r²SCAN+rVV10 predicts that adsorption of Co(acac)2 on hydroxylated α-Al2O3(0001) carrying 15.3 bridging OH per nm² (undissociated, 0.73 molecules/nm²) has a length of the shortest adsorbate-to-surface Co-O bond of 2.10 angstrom, a min. d(H···O), H-bond with surface O-H as the donor of 1.87 angstrom, a largest Co-O bond length change upon adsorption of 0.123 angstrom and a largest C-H bond length change upon adsorption of 0.011 angstrom.